First-principles data

CuAu-type NaBi, (110) surface, slab thickness = 7.2 Å
functional: AM05
remark: doubtful
density of states N(E) averaged over approximately E_F ± 0.2 eV: 0.821 states/eV per atom

NbP (space group I4_1md)
functional: PET-OMat-S (machine-learned potential)
volume per atom: 16 Å^3/atom

SnGeSb2Te5 (space group Cm), (010) surface, slab thickness = 12.2 Å
functional: DFT (PBE)
E_vac − E_CBM: 4.0 eV

CoMn (space group R-3m), (10-10) surface, slab thickness = 5.6 Å
functional: MEAM (force field)
specific surface energy: 1.8 J/m^2

AuSb2GaTe5 (space group P3m1), neutral Ga vacancy, 36-atom cell, from the pure elements
functional: rVV10
formation energy: 0.9 eV

In2PSb (space group R3m), Te substituting for Sb, 1 in 7
functional: DFT (PBE)
remark: doubtful
density of states N(E) averaged over approximately E_F ± 0.4 eV: 0.109 states/eV per atom

ordered Fe2As0.5P0.5 (space group P4mm)
functional: MACE-MPA-0 (machine-learned potential)
remark: not the ground state
formation energy from the elements: -0.2 eV per atom

open-framework Si (Si24) (space group Cmcm), (001) surface, 6.4 Å film, hydrogen-capped
functional: HSE06@PBE
E_vac − E_CBM: 3.5 eV